(001)-oriented V5Se2S2 surface (C2/m), 6.4 Å film | PBEsol | surface energy 0.9 J/m²
wolframite-type MgMoO4 (P2/c), (010) surface, 5.7 Å film | WC (remark: doubtful: it includes the strain energy of another functional's geometry) | surface energy 0.6 J/m²
(110)-oriented Ta3Nb4 surface (I4/mmm), 11.6 Å film | r2SCAN+SOC (remark: doubtful: it includes the strain energy of another functional's geometry) | surface energy 2.4 J/m²
(100)-oriented HfTi2Si2 surface (P4/mbm), 10.3 Å film | MACE-MPA-0 (machine-learned potential) | surface energy 2.3 J/m²